Calculated properties

We ran SCAN+rVV10 on ordered Zn₀.₂₅Cd₀.₇₅Se [#215] (remark: doubtful: it includes the strain energy of another functional's geometry) and found that its ΔE_mix vs. F-43m ZnSe and F-43m CdSe is 9.727 meV per atom.